DFT results

Task: estimate the DFT-r2SCAN result for Hf1 Sc2 Te4 (Cmmm) (remark: without LO-TO splitting).
Answer: highest phonon wavenumber at q = 0 (without LO–TO splitting) 226 cm-1

Task: estimate the PBEsol0 result for Al1 P1 S3 Se1 (P1).
Answer: calculated bandgap 3.73 eV

Task: estimate the DD-RSH-CAM result for ordered Mg0.5Hg0.5SnP2 (I-4) (under uniaxial strain of +1.6% in the [001] direction).
Answer: calculated bandgap 1.23 eV

Q: What does DFT (LDA) give for Al1 Hf2 (P6_3/mmc)?
A: The DOS near EF (about ±0.2 eV) is 0.847 states/eV per atom.

Q: What does DFT-PBEsol give for I6 K1 La1 Na2 (R3)?
A: The static εr is 7.0.

Experimentally, unstrained Ga2S3 (Cc) has a band gap of 2.8 eV.
Task: estimate the MGGAC result for hexagonal Ga2S3 (biaxially strained by +1% in the (0001) plane).
Answer: calculated Eg^dir 2.967 eV

Q: What does r2SCAN+D3(BJ)-ATM give for Na7 O6 Sb1 (R3) (remark: without LO-TO splitting)?
A: The highest phonon wavenumber at q = 0 (without LO–TO splitting) is 606 cm-1.

Q: What does PET-OMat-S (machine-learned potential) give for In4Bi3Sb (P-43m) (remark: metallic, and in good metals electrons carry most of the heat; the lattice part leaves out scattering by electrons, so may be too high)?
A: The average κL at 300 K is 2.894 W/(m·K) and the average κL at 300 K (isotopically pure) is 2.895 W/(m·K).

Task: estimate the rSCAN result for BeCdHgSe3 (Cm).
Answer: cell volume per atom 24.6 Å3/atom

Q: What does DFT-r2SCAN give for ScPtNiIn (I-4m2)?
A: The cell volume per atom is 16.4 Å3/atom.

Task: estimate the HSEsol+SOC result for C3 Hf1 Nb1 Ta1 (P3m1) (biaxially strained by +2.4% in the (11-20) plane).
Answer: calculated bandgap 0.00 eV

Task: estimate the PET-MAD-S 1.6 (machine-learned potential) result for Ag1 Au3 Ca8 (P422).
Answer: E_form -0.50 eV per atom

Task: estimate the DFT (LDA) result for Be4 O1 Se3 (P-43m) (under uniaxial strain of -1% in the [110] direction).
Answer: static εr 9.4

Q: What does M06-SX give for ordered Ta0.25Nb0.75CoSi (P-43m)?
A: The hole effective mass (harmonic mean over directions) is 0.619 m_0 and the mixing enthalpy with respect to F-43m NbCoSi and F-43m TaCoSi is -0.169 meV per atom.

Task: estimate the TPSS result for Hf1 S7 Se1 Sn3 (P3m1) (remark: doubtful: it includes the strain energy of another functional's geometry).
Answer: E_form -0.70 eV per atom

Task: estimate the DFT-HSE06 result for Ba3 O9 Pb1 Sn2 (P-3m1).
Answer: calculated Eg^dir 1.682 eV